| Crystal | Case | Theory | Remark | Relative contribution of the named vibration to the band [%] |
|---|---|---|---|---|
| β-Si3N4(0001) with 6.0 NH2/nm² and 6.0 NH/nm² | band of the rock of NH2 bonded to Si (mixed with the bend of NH bonded to two Si; the lower in wavenumber of 2 such; one mode per cell) at the reacting site before the step N-MoF5* + N2H4 → N-MoF4(NHNH2)* + HF (earlier: MoF6 binds at N-H and loses F as HF; one surface proton had also moved), cell area 1.5 nm² | r²SCAN+rVV10 | - | 63 |
| pristine Mo(110) | band of the rock of CH3 bonded to Si (mixed with the rock of CH3 bonded to Mo and Si; the higher in wavenumber of 2 such; one mode per cell) at the reacting site after the step SiMe3(NMe2) → SiMe3* + NMe2*, cell area 1.1 nm² | r²SCAN+rVV10 | the product may have lower forms | 56 |
| pristine W(110) | band of the skeletal bend at N bonded to two C and two W (mixed with the antisymmetric W-N stretch of N bonded to two C and two W; the 2nd highest in wavenumber of 3 such; one mode per cell) at the reacting site after the step SiMe3(NMe2) → SiMe3* + NMe2*, cell area 1.1 nm² | r²SCAN+rVV10 | the product may have lower forms | 42 |
| α-cristobalite SiO2(101) with 4.9 single silanols per nm² | band of the bend of OH bonded to Si (mixed with the Si-O stretch of OH bonded to Si; motion of the slab's own bonds; the 3rd highest in wavenumber of 3 such; one mode per cell) at the reacting site before the step Mg-O-H* + HfCl4 → Mg-O-HfCl3* + HCl (earlier: MgCp2 binds at O-H and loses Cp as CpH, then H2O replaces the grafted group's Cp with OH, releasing CpH), 1.6 nm² cell | r²SCAN+rVV10 | other bonds also changed, which the equation doesn't show | 45 |
| hydroxylated (-111)-oriented monoclinic ZrO2 surface with 4.5 × 10¹⁴ bridging OH/cm² | band of the bend of OH bonded to Hf and Zr (mixed with the bend of OH bonded to Zr; the 3rd highest in wavenumber of 3 such; one mode per cell) at the reacting site after the step O-HfCl3* + H2O → O-HfCl2(OH)* + HCl (earlier: HfCl4 binds at O-H and loses Cl as HCl), cell area 1.3 nm² | r²SCAN+rVV10 | the product may have lower forms | 52 |
| pristine Cu(111) | band of the skeletal bend at C bonded to Mo and O (mixed with the skeletal bend at Mo bonded to five C and four Cu; the 3rd highest in wavenumber of 3 such; 3 modes per cell) at the reacting site after the step Mo(CO)6 → Mo(CO)5* + CO*, cell area 0.9 nm² | r²SCAN+rVV10 | the product may have lower forms | 73 |
| otherwise H-passivated (110) surface of Si | band of the twist of BH2 bonded to two Ge (mixed with the wag of H bonded to B and Ge; one mode per cell) at the reacting site after the step B2H6(g) → BH3* + BH3(g) (at two bonded surface atoms (bare Ge and bare Ge)), cell area 1.3 nm² | r²SCAN+rVV10 | the product may have lower forms | 46 |
| amorphous InGaZnO4 with 6.9 OH per nm² | band of the rock of CH3 bonded to C (mixed with the rock of CH2 bonded to C and N; the higher in wavenumber of 2 such; one mode per cell) at the reacting site before the step O-SiH2(NEt2)* + H2O → O-SiH2(OH)* + HNEt2 (earlier: SiH2(NEt2)2 binds at O-H and loses NEt2 as HNEt2), 1.2 nm² cell | r²SCAN+rVV10 | one small patch, and a learned potential made the glass | 46 |
| hydroxylated alpha-Al2O3 (0001) carrying 15.3 × 10¹⁴ bridging OH/cm² | band of the skeletal bend at CH bonded to two C and Ru (mixed with the antisymmetric Ru-C stretch of CH bonded to two C and Ru; 2 modes per cell) at the reacting site after the step O-H* + RuCp2 → O-Ru(C5H5)* + CpH, cell area 1.4 nm² | r²SCAN+rVV10 | the product may have lower forms | 56 |
| pristine Ir(111) | band of the bend of CH bonded to two C and Ir (the 3rd highest in wavenumber of 6 such; one mode per cell) at the reacting site after the step Pt(MeCp)Me3 → Pt(MeCp)Me2* + Me*, cell area 1.0 nm² | r²SCAN+rVV10 | other bonds also changed, which the equation doesn't show; the product may have lower forms | 54 |